* Ti2WGe6 [C222]: DFT (PBEsol) (remark: without LO-TO splitting) highest phonon wavenumber at q = 0 (without LO–TO splitting) 298 1/cm
* tetragonal ordered NiSe₀.₅Te₀.₅ [P4mm, tetragonal]: DFT-LDA (remark: without LO-TO splitting) highest phonon wavenumber at q = 0 (without LO–TO splitting) 263 1/cm
* rhombohedral ordered In₀.₅Ga₀.₅S₀.₅Se₀.₅ [R3m, rhombohedral]: PET-OMat-S+D3(BJ) (machine-learned potential) (remark: without LO-TO splitting) highest phonon wavenumber at q = 0 (without LO–TO splitting) 289 1/cm
* hexagonal intermetallic La₃Sc [P6₃/mmc, hexagonal]: PET-OMat-S (machine-learned potential) (remark: without LO-TO splitting) highest phonon wavenumber at q = 0 (without LO–TO splitting) 131 1/cm
* rhombohedral rubidium lanthanum chloride (RbLaCl₄) [R-3m, rhombohedral]: PET-OMAD-S (machine-learned potential) (remark: without LO-TO splitting) highest phonon wavenumber at q = 0 (without LO–TO splitting) 215 1/cm
* monoclinic intermetallic NaLaGa₈ [C2/m, monoclinic]: DFT (PBE) (remark: without LO-TO splitting) highest phonon wavenumber at q = 0 (without LO–TO splitting) 234 1/cm
* ScNbC2 [R-3m]: SevenNet-l3i5 (machine-learned potential) (remark: without LO-TO splitting) highest phonon wavenumber at q = 0 (without LO–TO splitting) 651 1/cm
* orthorhombic osmium platinum oxide (OsPtO₄) [Cmmm, orthorhombic]: DFT (PBE) (remark: without LO-TO splitting) highest phonon wavenumber at q = 0 (without LO–TO splitting) 710 1/cm
* Ni2Al5 [R-3m]: DFT (PBE) (remark: without LO-TO splitting) highest phonon wavenumber at q = 0 (without LO–TO splitting) 355 1/cm
* monoclinic scandium indium aluminum nitride (Sc₃In₂AlN₆) [C2/m, monoclinic]: DFT (PBE) (remark: without LO-TO splitting) highest phonon wavenumber at q = 0 (without LO–TO splitting) 630 1/cm
* Pb3SSeTe [Imm2]: DFT (PBE) (remark: without LO-TO splitting) highest phonon wavenumber at q = 0 (without LO–TO splitting) 167 1/cm
* GeSb2SeTe3 [R3m]: rev-vdW-DF2 (remark: without LO-TO splitting) highest phonon wavenumber at q = 0 (without LO–TO splitting) 172 1/cm